With DD-PBE0 on HSE06 geometries, we obtain for C on Si's site next to O on C's site in 4H-SiC in P63mc (4H polytype, charge +1, spin 1/2, on the hexagonal site of C and the quasi-cubic site of Si, about Cs symmetry, nucleus: Si with 4 C at 1.87 to 1.93 Å, 3.04 Å from the atom with the most spin, mean of 2 alike) a spin-up minus spin-down electron count in the atom's Voronoi cell of 0.018 electrons.
Calculations on the Ga-vacancy pair (Ga_Zr–Vac_O) in monoclinic zirconium(IV) oxide (charge 0, spin 1/2, on the O site with 3 Zr at a mean 2.09 Å, about C1 symmetry, nucleus: Zr with 7 O at 2.06 to 2.29 Å, 3.4 Å from the atom with the most spin) with r2SCAN on HSE06 geometries (remark: this charge is never the stable one) yield a spin-up minus spin-down electron count in the atom's Voronoi cell of 0.007 electrons.
With PBEsol on HSE06 geometries, we obtain for the La-Mg pair (La_Hf–Mg_Hf) in o-hafnium(IV) oxide in Pca2_1, no. 29 (charge 0, spin 1/2, about C1 symmetry, nucleus: Hf with 7 O at 2.03 to 2.26 Å, 2.11 Å from the atom with the most spin) (remark: the electron may be partly the host's own) a spin-up minus spin-down electron count in the atom's Voronoi cell of -0.013 electrons.
With DFT-HSE06, we obtain for the Au-S pair (Au_Si–S_Si) in diamond cubic elemental silicon in Fd-3m, no. 227 (charge +1, spin 1, about C3v symmetry, nucleus: Si with 4 Si at 2.33 to 2.36 Å, 3.81 Å from the atom with the most spin, mean of 3 alike) (remark: the ground state is unsure) a spin-up minus spin-down electron count in the atom's Voronoi cell of 0.006 electrons, a spin-up minus spin-down s occupation in the atom's PAW sphere of -0.001 electrons, a p-orbital spin population in the atom's PAW sphere of -0.001 electrons and a Nd↑ − Nd↓ in the atom's PAW sphere of 0.002 electrons.
With DFT-HSE06, we obtain for an Y atom occupying a Sn lattice site (Y_Sn) in cassiterite (tin(IV) oxide) (charge +1, spin 1, about C2v symmetry, nucleus: Y with 6 O at 2.12 to 2.40 Å, part of the defect, 2.4 Å from the atom with the most spin) a spin-up minus spin-down electron count in the atom's Voronoi cell of -0.011 electrons, a spin-up minus spin-down s occupation in the atom's PAW sphere of -0.002 electrons, a p-orbital spin population in the atom's PAW sphere of -0.009 electrons and a Nd↑ − Nd↓ in the atom's PAW sphere of -0.013 electrons.
Calculations on the Al-B pair (Al_Si–B_Si) in hafnon (hafnium(IV) silicate) (charge -1, spin 1/2, about Cs symmetry, nucleus: Si with 4 O at 1.63 to 1.64 Å, 4.15 Å from the atom with the most spin) with PBEsol on HSE06 geometries yield a spin-up minus spin-down electron count in the atom's Voronoi cell of 0.000 electrons.
With r2SCAN on HSE06 geometries, we obtain for the vacancy-H pair (Vac_In–H_i) in zinc-blende indium monophosphide in F-43m, no. 216 (charge -1, spin 1/2, about Cs symmetry, nucleus: P with 3 In at 2.56 Å, with the most spin) a spin-up minus spin-down electron count in the atom's Voronoi cell of 0.695 electrons.
Calculations on Fe on Ga's site next to interstitial Li in wurtzite GaN in P63mc (charge +1, spin 5/2, about Cs symmetry, nucleus: Fe with 4 N at 1.96 to 1.99 Å, part of the defect and with the most spin) with PBEsol on HSE06 geometries yield a spin-up minus spin-down electron count in the atom's Voronoi cell of 3.834 electrons.
Calculations on the As-vacancy pair (As_Ge–Vac_Ge) in diamond-cubic germanium in Fd-3m, no. 227 (at the measured lattice, charge 0, spin 1/2, about Cs symmetry, nucleus: Ge with 3 Ge at 2.47 to 2.48 Å, with the most spin) with r2SCAN on HSE06 geometries (remark: probably depends on the cell's size; sensitive to the k-mesh) yield a spin-up minus spin-down electron count in the atom's Voronoi cell of 0.278 electrons.
With PBEsol on HSE06 geometries, we obtain for the N-H pair (N_P–H_i) in cubic gallium monophosphide (charge 0, spin 1/2, about C3v symmetry, nucleus: P with 4 Ga at 2.36 Å, 9.97 Å from the atom with the most spin, mean of 3 alike) a spin-up minus spin-down electron count in the atom's Voronoi cell of 0.002 electrons.
With PBEsol on HSE06 geometries, we obtain for the S-vacancy pair (S_As–Vac_Ga) in cubic gallium monoarsenide (charge -1, spin 1/2, about Cs symmetry, nucleus: Ga with 4 As at 2.46 to 2.50 Å, 2.47 Å from the atom with the most spin, mean of 2 alike) a spin-up minus spin-down electron count in the atom's Voronoi cell of 0.030 electrons.
With DD-PBE0 on HSE06 geometries, we obtain for La on Zr's site next to Y on Hf's site in HfZrO4 in Pc (polar orthorhombic phase, Hf and Zr in alternate (001) planes, charge -1, spin 1/2, about C1 symmetry, nucleus: Hf with 7 O at 2.01 to 2.34 Å, 2.06 Å from the atom with the most spin) (remark: this charge is never the stable one) a spin-up minus spin-down electron count in the atom's Voronoi cell of -0.011 electrons.
Calculations on an Os atom occupying a Si lattice site (Os_Si) in beta-trisilicon tetranitride (charge +2, spin 1, about Cs symmetry, nucleus: Si with 4 N at 1.70 to 1.78 Å, 2.96 Å from the atom with the most spin) with DFT-HSE06 (remark: the ground state is unsure) yield a spin-up minus spin-down electron count in the atom's Voronoi cell of 0.011 electrons, a spin-up minus spin-down s occupation in the atom's PAW sphere of 0.003 electrons, a p-orbital spin population in the atom's PAW sphere of 0.006 electrons and a Nd↑ − Nd↓ in the atom's PAW sphere of 0.003 electrons.
Calculations on the F-Hf pair (F_O–Hf_Si) in alpha-quartz silicon(IV) oxide (charge 0, spin 1/2, about C1 symmetry, nucleus: Si with 3 O at 1.61 to 1.62 Å, with the most spin) with DFT-HSE06 (remark: this charge is never the stable one) yield a spin-up minus spin-down electron count in the atom's Voronoi cell of 0.473 electrons, a spin-up minus spin-down s occupation in the atom's PAW sphere of 0.080 electrons, a p-orbital spin population in the atom's PAW sphere of 0.115 electrons and a Nd↑ − Nd↓ in the atom's PAW sphere of 0.027 electrons.
With r2SCAN on HSE06 geometries, we obtain for the N-vacancy pair (N_O–Vac_O) in cubic yttrium sesquioxide (charge 0, spin 1/2, about C1 symmetry, nucleus: Y with 4 O at 2.20 to 2.34 Å and 1 N at 2.25 Å, 4.25 Å from the atom with the most spin) a spin-up minus spin-down electron count in the atom's Voronoi cell of 0.164 electrons.
With r2SCAN on HSE06 geometries, we obtain for the C-C pair (C_Al–C_O) in sapphire (aluminum(III) oxide) (charge 0, spin 1/2, about C1 symmetry, nucleus: C with 1 C at 1.34 Å and 2 O at 1.36 to 1.37 Å, part of the defect, 1.34 Å from the atom with the most spin) a spin-up minus spin-down electron count in the atom's Voronoi cell of -0.001 electrons.
With r2SCAN on HSE06 geometries, we obtain for the C-C pair (C_B–C_N) in h-boron nitride (at the measured lattice, charge +1, spin 1/2, about C2v symmetry, nucleus: C with 2 N at 1.36 Å and 1 C at 1.43 Å, part of the defect, 1.43 Å from the atom with the most spin) a spin-up minus spin-down electron count in the atom's Voronoi cell of 0.015 electrons.
With DD-PBE0 on HSE06 geometries, we obtain for the Hf-Sr pair (Hf_La–Sr_La) in hexagonal lanthanum sesquioxide in P-3m1, no. 164 (charge +1, spin 1/2, about C1 symmetry, nucleus: La with 7 O at 2.34 to 2.77 Å, 2.67 Å from the atom with the most spin) (remark: a lower, rearranged state exists) a spin-up minus spin-down electron count in the atom's Voronoi cell of -0.004 electrons.
With r2SCAN on HSE06 geometries, we obtain for the F-F pair (F_O–F_O) in rutile titanium(IV) oxide in P4_2/mnm, no. 136 (charge +1, spin 1/2, about C1 symmetry, nucleus: O with 3 Ti at 1.86 to 2.02 Å, 2.02 Å from the atom with the most spin) (remark: this charge is never the stable one) a spin-up minus spin-down electron count in the atom's Voronoi cell of 0.010 electrons.
Calculations on a S atom occupying a Si lattice site (S_Si) in zinc-blende SiGe in F-43m, no. 216 (an ordered alloy, charge +1, spin 1/2, about Td symmetry, nucleus: Ge with 4 Si at 2.39 to 2.40 Å, 3.93 Å from the atom with the most spin, mean of 12 alike) with r2SCAN on HSE06 geometries yield a spin-up minus spin-down electron count in the atom's Voronoi cell of 0.003 electrons.
With DFT-HSE06, we obtain for the F-Si pair (F_O–Si_Ge) in alpha-quartz germanium(IV) oxide in P3_121, no. 152 (charge 0, spin 1/2, about C1 symmetry, nucleus: F with 1 Si at 1.60 Å, part of the defect, 2.54 Å from the atom with the most spin) (remark: this charge is never the stable one) a spin-up minus spin-down electron count in the atom's Voronoi cell of 0.093 electrons, a spin-up minus spin-down s occupation in the atom's PAW sphere of 0.006 electrons and a p-orbital spin population in the atom's PAW sphere of 0.036 electrons.
Calculations on Os on C's site in C in Fd-3m (charge -1, spin 1/2, about C3v symmetry, nucleus: C with 4 C at 1.49 to 1.56 Å, 2.7 Å from the atom with the most spin, mean of 3 alike) with r2SCAN on HSE06 geometries yield a spin-up minus spin-down electron count in the atom's Voronoi cell of 0.018 electrons.
With r2SCAN on HSE06 geometries, we obtain for a Ta atom occupying an Al lattice site (Ta_Al) in 2H-aluminium nitride (charge -1, spin 3/2, about Cs symmetry, nucleus: Al with 4 N at 1.85 to 1.92 Å, 2.93 Å from the atom with the most spin, mean of 2 alike) (remark: sensitive to the k-mesh) a spin-up minus spin-down electron count in the atom's Voronoi cell of 0.034 electrons.
With DD-PBE0 on HSE06 geometries, we obtain for the La-H pair (La_Zr–H_i) in tetragonal zirconium(IV) silicate (ZrSiO4) in I4_1/amd, no. 141 (charge -1, spin 1/2, about C1 symmetry, nucleus: La with 8 O at 2.31 to 2.57 Å, part of the defect, 3.74 Å from the atom with the most spin) (remark: this charge is never the stable one) a spin-up minus spin-down electron count in the atom's Voronoi cell of 0.002 electrons.